First-principles data

r2SCANh run on LaNaOS (P4/nmm) finished: net moment = 0.00 μB/atom
r2SCAN run on GeMoO₄ (I4₁/a) finished: net moment = 0.00 μB/atom
r2SCAN run on Rb₂Te₃ (Pmmn) finished: net moment = 0.00 μB/atom
PBE run on HgHo₃ (Pnma) (remark: 4f moments left out) finished: net moment = 0.00 μB/atom
r2SCAN+rVV10 run on ScHfZrCl7 (C2) finished: net moment = 0.00 μB/atom
r2SCAN run on CdCuNa₂F₇ (Imma) finished: net moment = 0.00 μB/atom
r2SCAN+rVV10 run on MgRbAs (P-6m2) finished: net moment = 0.00 μB/atom
PBE run on RbTaB2O6 (Cm) finished: net moment = 0.00 μB/atom
r2SCAN run on Ga₂InOs (Pmn2₁) finished: net moment = 0.00 μB/atom
r2SCAN run on W₃Ba₂K₂O₁₂ (P1) finished: net moment = 0.00 μB/atom
r2SCAN+U run on Cr₅F₁₁ (Amm2) finished: net moment = 0.00 μB/atom
r2SCAN run on Na2NpF6 (P321) finished: net moment = 0.00 μB/atom
r2SCAN+rVV10 run on Mo(OH)3 (P-1) finished: net moment = 0.00 μB/atom
PBE run on EuSi₂O₅ (C2/c) finished: net moment = 0.87 μB/atom
r2SCAN run on RhPtCa₂O₆ (C2/m) finished: net moment = 0.00 μB/atom
r2SCAN run on Rb3AuC4 (R-3m) finished: net moment = 0.00 μB/atom
r2SCAN run on BiLi₃F₆ (Cc) finished: net moment = 0.00 μB/atom
r2SCAN run on FeCuBaO₃ (C2/c) (remark: the magnetic order is undecided) finished: net moment = 0.00 μB/atom
r2SCAN run on Rh₂SrGe₂ (I4/mmm) finished: net moment = 0.00 μB/atom
r2SCAN+rVV10 run on potassium hexachloroplumbate(IV) (P2₁/c) finished: net moment = 0.00 μB/atom
r2SCAN run on Mn₄ThY₂Ge₄ (I4/mmm) finished: net moment = 0.00 μB/atom
PBE run on rock-salt scandium(II) oxide finished: net moment = 0.00 μB/atom
PBE run on cubic rubidium silicofluoride (Fm-3m) finished: net moment = 0.00 μB/atom
r2SCAN+rVV10 run on Bi₄Ca₂O₇I₂ (Cmm2) finished: net moment = 0.00 μB/atom
PBE run on CoCrScB₆ (Pmma) finished: net moment = 0.00 μB/atom
r2SCAN+U run on ordered K₀.₅Na₀.₅UO₃ (Pmc2₁) finished: net moment = 0.00 μB/atom
r2SCAN run on CaPt6B3 (P-6m2) finished: net moment = 0.00 μB/atom
r2SCAN run on Ni₄CaNa₃O₈ (C2/m) (remark: the magnetic order is undecided) finished: net moment = 0.31 μB/atom
HSE06 run on Na2HfTeO6 (P21/c) finished: net moment = 0.00 μB/atom
r2SCAN run on Ag₂LiF₆ (Pc) finished: net moment = 0.00 μB/atom
r2SCAN+U run on MnSbO4 (I41md) (remark: the magnetic order is undecided) finished: net moment = 0.67 μB/atom
r2SCAN run on Zn₃Rh₅Ba₄ (Amm2) finished: net moment = 0.00 μB/atom